First-principles data

Crystal & Space group & Functional & Volume per atom [Å^3/atom] \\
\hline
CsNiFeAs2 & I-4m2 & PET-OMat-S (machine-learned potential) & 22 \\